- clean Al(111) surface, surface Al atom (bonded to 6 Al, and to Cl and Ti of the adsorbate; 0.3 Å above the adsorbate-free surface's top heavy atom; one of 2 alike) beside intact adsorbed TiCl4, adsorbed at a surface density of 0.91 × 10¹⁴ per cm²: r²SCAN+rVV10 d_min(Al–Al) 2.81 Å, length of the longest aluminum–aluminum bond 2.89 Å, surface–adsorbate Al–Cl bond length 2.30 Å, surface–adsorbate Al–Ti bond length 3.04 Å